* monoclinic HfO2 (P21/c), S on O's site next to interstitial Li: r²SCAN (remark: some electrons of S_O–Li_i(-1) may be the host's own; some electrons of Li_i(-1) may be the host's own; a level of S_O–Li_i may be missing) binding energy (positive if they attract) (S_O(0) + Li_i(-1) → S_O–Li_i(-1)) 0.39 eV
* cubic Y2O3 (Ia-3), Si on Y's site next to interstitial H: HSE06 net spin moment (charge +2) 0 μB, net spin moment (charge 0) 0 μB
* C-type Lu2O3, Lu interstitial (Lu_i): HSE06 (remark: further charges may be stable) zero phonon line (hole capture at charge +2) 3.91 eV, relaxation energy (hole capture at charge +2) 0.97 eV, mean phonon energy (hole capture at charge +2) 49 meV, lower bound on the Huang Rhys factor (hole capture at charge +2) 19.6, classical barrier to nonradiative capture (hole capture at charge +2) 2.23 eV, emission peak if radiative (hole capture at charge +2) 2.94 eV
* SrZnF4 (I4_1/a, No. 88): r²SCAN formation energy -3.40 eV per atom